DFT-LDA gives a Pt_{Pb} center in rocksalt lead telluride (1-in-16 replacement) (remark: doubtful: it includes the strain energy of another functional's geometry) a ΔE_sub of 2.01 eV.